crystal & symmetry & system & theory & remark & result \\
\hline
β-V$_{2}$Pb$_{3}$O$_{8}$ & - & (001)-oriented surface & r2SCAN & - & surface energy σ 0.35 J/m2 \\
NbZr$_{15}$O$_{32}$ & P1 & - & r2SCAN & - & density 5.80 g/cc; energy relative to competing phases 9 meV atom⁻¹; cohesive energy per atom 7.48 eV/atom \\
MAX-phase GaMn$_{2}$C & - & - & r2SCAN & - & formation energy from the elements -0.17 eV/atom \\
ZnTa2N4 & Fd-3m & (310) surface & r2SCAN & - & surface energy σ 1.76 J/m2 \\
AlInCdO$_{4}$ & Cmcm & (112)-oriented surface & r2SCAN & - & surface energy σ 1.03 J/m2 \\
CoAl6Sn2 & P-62m & - & r2SCAN & - & compression modulus 77 GPa \\
Ta$_{4}$BTe$_{8}$ & Pbam & - & r2SCAN & - & magnetization M 0.00 μ_B/atom \\
GaLaTe$_{2}$ & P2$_{1}$/m & - & r2SCAN+rVV10 & - & magnetization M 0.00 μ_B/atom \\
TaMgBiCaO$_{6}$ & Pc & - & HSE06 & - & computed lowest direct bandgap 4.59 eV; computed E$_{gap}$ with SO coupling 3.73 eV; density 7.49 g/cc; energy relative to competing phases 23 meV atom⁻¹ \\
SnIrMg$_{2}$ & P6$_{3}$/mmc & - & PBEsol & - & compression modulus 102 GPa \\
wolframite-type TaScO$_{4}$ & - & - & r2SCAN & - & elastic shear modulus 80 GPa; modulus of elasticity in tension 211 GPa \\
Nb$_{2}$ScB$_{6}$ & P6/mmm & - & r2SCAN+rVV10 & - & compression modulus 268 GPa \\
ScNiCu & Cmcm & - & r2SCAN & - & compression modulus 126 GPa \\
AlIn$_{2}$P$_{3}$ & I-4m2 & - & r2SCAN+rVV10 & - & equilibrium crystal shape (ECS) elongation 1; flatness of the minimum-surface-energy crystal shape 1.01; Wulff area ratio A$_{hkl}$/A$_{total}$ for the dominant form 67 %; Wulff-averaged surface energy 0.93 J/m2; E$_{f}$ of a 5 nm nanoparticle -0.280 eV/atom; Wulff shape sphericity Ψ 0.91 \\
Bi$_{2}$In$_{5}$Sb & Fmmm & no spin & r2SCAN+rVV10 & - & computed electronic band gap 0.00 eV \\
La$_{3}$N$_{2}$Cl$_{3}$ & Cmcm & - & r2SCAN+rVV10 & - & formation energy from the elements -2.32 eV/atom \\
zircon-type ZrSiO$_{4}$ & - & point defect Mg$_\text{i}$ & r2SCAN, against HSE06's band edges & - & position of the defect's donor level below E$_{CBM}$ 1.10 eV; acceptor ionization energy 5.89 eV; min(E$_{T}$ − E$_{V}$, E$_{C}$ − E$_{T}$) for the deepest defect level 1.16 eV \\
Sn$_{4}$MgSr$_{23}$O$_{32}$ & Cmmm & - & r2SCANh & - & computed E$_{gap}$ with SO coupling 3.75 eV; density 4.93 g/cc; energy relative to competing phases 57 meV atom⁻¹ \\
ReNb$_{5}$ & Cmmm & - & r2SCAN & - & magnetization M 0.00 μ_B/atom \\
MoSi & P4/nmm & - & RPA on RPBE's orbitals, for r2SCAN's lowest face & - & surface energy in the random phase approximation 2.46 J/m2 \\
RhGa$_{3}$Hg$_{8}$Cu$_{4}$S$_{16}$ & I-4 & - & r2SCAN & - & formation energy from the elements -0.39 eV/atom \\
Cu2InGaO4 & P-3m1 & (10-10) surface & RPBE & - & RPBE molecular adsorption energy of NH$_{3}$ -0.58 eV \\
BaSe$_{3}$ & P-42$_{1}$m & (001)-oriented surface & r2SCAN & - & surface energy σ 0.38 J/m2 \\
CrP4 & C2/c & - & PBEsol & - & density 4.04 g/cc; energy relative to competing phases -39 meV atom⁻¹; Fermi-level density of states 0.13 per eV per atom \\
ilmenite-type MnGeO3 & R-3 & (01-12) surface & r2SCAN+U+rVV10 & - & ionisation energy I at the semilocal level 5.77 eV; depth of the conduction band minimum below the vacuum level in semilocal DFT 3.22 eV \\
Ga$_{2}$Zn$_{2}$S$_{5}$ & R3m & - & r2SCAN+rVV10 & - & formation energy from the elements -0.77 eV/atom \\
ZnGa2Se4 & P-42m & elements: metals & r2SCAN & - & E$_{form}$ of the lowest-energy stoichiometric antisite pair 0.23 eV \\
Sc$_{2}$Pa & R-3m & - & r2SCAN & - & mean atomic volume 24.4 Å³ per atom \\
Al$_{2}$Zr$_{3}$ & P4$_{2}$/mnm & - & r2SCAN & the magnetic order is undecided & magnetization M 0.05 μ_B/atom \\
InSc & P4/mmm & - & r2SCAN & - & E$_{form}$ of the lowest-energy stoichiometric antisite pair 1.98 eV \\
RhSe2Cl7 & P21/c & Sr on Rh's site & the study of a defect (r2SCAN+rVV10, against HSE06's band edges) & - & ΔH$_{f}$ of the defect at E$_{F}$ = E$_{VBM}$ + E$_{g}$/2 in its most favorable growth limit 2.15 eV \\
V3Co20B6 & Fm-3m & - & r2SCAN & - & equilibrium crystal shape (ECS) elongation 1; flatness of the minimum-surface-energy crystal shape 1; Wulff-averaged surface energy 2.78 J/m2; E$_{f}$ of a 5 nm nanoparticle 0.019 eV/atom; Wulff shape sphericity Ψ 0.98; contribution of {100} to the surface area of the equilibrium crystal shape (ECS) 7 % \\